{"compound": "(13-41)-oriented LaCa3Sb3 surface", "space_group": "R3c", "method": "r²SCAN+rVV10", "surface energy [J/m2]": 0.89}